Simulation summary

Ge3 Se2 Sn1 Te2 (Pm, no. 6)
functional: HSE06@PBE
computed band gap: 0.7 eV

Al2 As1 Ga1 Sb2 (Imm2, no. 44), under 4.5 GPa pressure
functional: HSE06@PBE
computed band gap: 1.2 eV